| Formula | Symmetry | Theory | Result |
|---|---|---|---|
| C20H26N4NiO8 | P-1 | r²SCAN+rVV10 | V$_{zz}$(Ni) -19.9 ×10²¹ V/m²; Ni-site field-gradient asymmetry parameter 0.32; Ni quadrupolar coupling magnitude 77.8 MHz; highest NQR transition frequency for Ni 39.5 MHz |
| KSr$_{2}$YBr$_{8}$ | P2/m, no. 10 | r²SCAN+rVV10 shifted to the HSE06 gap | optical absorption edge at 1 μm⁻¹ (direct transitions only) 5.39 eV; computed absorption onset relative to the band gap 0.05 eV; optical absorption edge at 10 μm⁻¹ (direct transitions only) 5.68 eV; 589 nm absorption coefficient due to k-conserving transitions 0.00 per μm; maximum theoretical PV efficiency for a 0.5-micrometer-thick absorber (direct absorption only) 0.0 % |
| Zr$_{2}$CoAu | P4/mmm, no. 123 | r2SCAN | number of electrons in occupied 4d states per Zr atom 3.2; occupied Zr 4d band centre relative to E$_{F}$ -2.23 eV; number of electrons in occupied 3d states per Co atom 7.7; occupied Co 3d band centre relative to E$_{F}$ -2.59 eV; number of electrons in occupied 5d states per Au atom 9.5; occupied Au 5d band centre relative to E$_{F}$ -5.28 eV |
| Mg$_{6}$NiCrO$_{8}$ | P4/mmm, no. 123 | HSE06 | maximum absolute local magnetic moment on Cr (atomic-sphere integration) 3.04 μB; maximum absolute local magnetic moment on Ni (atomic-sphere integration) 1.56 μB; maximum absolute local magnetic moment on O (atomic-sphere integration) 0.10 μB |